Calculated properties

| Crystal | Space group | Method | Remark | Mixing energy relative to Ba2AlBiO6 and Pb2AlBiO6 in the Fm-3m structure [meV/atom] |
|---|---|---|---|---|
| cubic BiAlPbBaO6 | #216 | M06-SX | doubtful: it includes the strain energy of another functional's geometry | 0.472 |